{"compound": "hydroxylated m-ZrO2(-111), 2.3 terminal OH, 2.3 bridging OH and 2.3 H2O nm⁻²", "system": "etch step *Zr + *OH + HI(g) → *Zr-I + H2O(g) (HI turning OH into H2O), 1.33 nm² surface cell", "method": "r2SCAN+rVV10", "remark": "not checked against measurements", "relative energy of the separated products (separated reactants = 0) [eV]": -0.52, "ΔE_rxn from isolated reactants to adsorbed products (before desorption) [eV]": -1.71, "E_des of the gaseous product [eV]": 1.19}
{"compound": "clean Cu2O(111) slab", "system": "surface O atom (bonded to H and 3 Cu; donating an H bond to O, donating an H bond to S; 0.1 Å below the adsorbate-free surface's top heavy atom) beside reacted MeSO3H (split into CH3O3S (on Cu) and H (on O)), at a coverage of 0.81/nm²", "method": "r2SCAN+rVV10", "remark": "another termination may be more stable; the surface is metastable, as it has a lower form; includes a rearrangement of the slab; other products may be lower", "O-H bond distance [angstrom]": 1.01, "minimum O–Cu bond length [angstrom]": 1.86, "maximum O–Cu bond length [angstrom]": 1.90, "d(H···S) of the donated H-bond [angstrom]": 2.58, "d(H···O) of the donated H-bond [angstrom]": 1.61}
{"compound": "F diffusion along the coincidence interface of W(001) with TiN(001)", "system": "commensurate 8:9 interface supercell, rotated 45°, TiN strained -0.2%/-0.2%", "method": "PBEsol", "remark": "the same calculation in r2SCAN missed its lab check; an idealized interface", "E_seg relative to the most stable bulk W site (negative = bound) [eV]": -4.89}
{"compound": "elementary step H2* → 2H* on Mo(321) with a Cl precoverage of 7.2 × 10¹⁴ atoms/cm²", "system": "surface cell area 1.11 nm²", "method": "r2SCAN+rVV10//rev-vdW-DF2", "remark": "not checked against measurements", "Δ_rE for separately adsorbed species [eV]": -1.11}
{"compound": "MoO2Br2(ads) → MoO2Br(ads) + Br(ads) on Mo3Si(110) (Si termination, O precoverage 11.8 nm⁻²)", "system": "surface cell area 1.35 nm²", "method": "harmonic transition-state theory on r2SCAN+rVV10//rev-vdW-DF2", "remark": "the same calculation in rev-vdW-DF2 missed its lab check on clean surfaces' barriers; the surface itself rearranges; the layer rearranges into a higher form than its reference, and a lower one may exist; the layer has a lower arrangement that the search missed; the saddle has no imaginary mode on a rigid slab", "log₁₀ of the forward rate constant k_f (s⁻¹) at 200 °C": 8.0, "log₁₀ of the forward rate constant k_f (s⁻¹) at 300 °C": 8.8, "log₁₀ of the forward rate constant k_f (s⁻¹) at 400 °C": 9.3}
{"compound": "near-interfacial B atom occupying one Si site in a stack of SiO2 on the polar planes of 4H-SiC", "system": "in 4H-SiC at a depth of 1.5 Å from its C-face (000-1) interface with SiO2 (no. 2), 4 C in the site's first shell", "method": "HISS", "remark": "one site in one model; the same calculation in HSE06 missed its lab check", "(+1/0) charge transition level above the VBM of 4H-SiC [eV]": 0.85, "(0/-1) charge transition level above the VBM of 4H-SiC [eV]": 1.36}
{"compound": "amorphous In-Ga oxide (In:Ga = 3:1)", "system": "O atom (neighbours In at 2.17 Å (which has 5 O), In at 2.27 Å (5 O), In at 2.28 Å (6 O), In at 2.39 Å (5 O); 2.44 Å from the defect) at interstitial H (charge -1; as H on metal; nearest metals In at 1.8 Å, In at 2.1 Å, In at 2.8 Å, In at 2.9 Å and In at 3.5 Å)", "method": "r²SCAN", "remark": "such values missed their lab check; a learned potential made the glass; usually not the lowest form at this charge", "oxygen-17 quadrupolar coupling C_Q [MHz]": 2.43, "asymmetry parameter η of the electric field gradient tensor": 0.76}
{"compound": "amorphous In-Ga-Zn oxide (In:Ga:Zn = 1:2:1)", "system": "O atom (bonded to 1 In, 2 Ga and 1 Zn; 3.01 Å from the defect) at an O vacancy holding one H (charge +1; as H on metal; the missing O was bonded to 1 In and 2 Ga; nearest metals Ga at 1.9 Å, In at 2.1 Å, Ga at 2.4 Å, Zn at 2.8 Å and In at 3.6 Å)", "method": "HSE06 on r2SCAN geometries", "remark": "such values missed their lab check; a learned potential made the glass", "oxygen-17 quadrupolar coupling C_Q [MHz]": -2.03}
{"compound": "gas-phase reaction SiH(CH3)(OCH3)2 + CH3OH → SiH(OCH3)3 + CH4", "method": "transition-state theory with Eckart tunneling on r2SCAN-D4//ωB97X-D3(BJ)", "remark": "the same calculation in ωB97M-V missed its lab check on rates", "common logarithm of the high-pressure limiting rate coefficient in cm³ molecule⁻¹ s⁻¹ at 100 °C": -34.1, "common logarithm of the high-pressure limiting rate coefficient in cm³ molecule⁻¹ s⁻¹ at 200 °C": -30.2, "common logarithm of the high-pressure limiting rate coefficient in cm³ molecule⁻¹ s⁻¹ at 300 °C": -27.6, "common logarithm of the high-pressure limiting rate coefficient in cm³ molecule⁻¹ s⁻¹ at 400 °C": -25.7}
{"compound": "an O vacancy with added N near the interface of amorphous HfO2 on amorphous In2O3", "system": "2.0 Å into the amorphous HfO2 from interface 1", "method": "HSE06", "remark": "one site in one model; a lower state of another sort isn't counted; a lower structure may be missing; the passivant doesn't stay bonded at the defect; includes a wider rearrangement of the stack; not checked against measurements", "E_b(N) at E_F = E_V of a-In2O3 (vs. free N atom, E_b > 0 means bound) [eV]": 7.93, "nitrogen binding energy (positive when bound, relative to the free atom) for a midgap Fermi level in amorphous In2O3 [eV]": 4.87}
{"compound": "amorphous SiO2 on amorphous InGaZnO4 (model 2)", "system": "Ga atom (bonded to 5 O at 1.85 to 2.13 Å; 2.7 Å from the defect's centre; 4.3 Å into the amorphous InGaZnO4 from the interface) at an O vacancy with added F (charge +1; 1.9 Å into the amorphous InGaZnO4 from the interface) in a stack", "method": "HSE06", "remark": "one small model of the interface", "IAO-derived net atomic charge q(Ga) in the ground state [e]": 1.05}
{"compound": "hydroxylated monoclinic HfO2(-111), with 2.3 terminal OH and 2.3 bridging OH per nm²", "system": "recoil ejection of O from the surface, kick along the outward normal to the O atom, which has 3 O-Hf bonds to the surface and lies 1.75 Å below the highest atom, 1.31 nm² cell at 0 K", "method": "HSE06 on r2SCAN geometries", "remark": "not checked against measurements", "neutral O removal energy at frozen geometry [eV]": 9.33}